Computed values

| Formula | Space group | Theory | Calculated band gap [eV] |
|---|---|---|---|
| Ba₂SrCaSeS₃ | Pm, monoclinic | DFT-HSE06 | 3.02 |
| Zr₃GeO₈ | P4̄3m, cubic | DFT-HSE06 | 5.75 |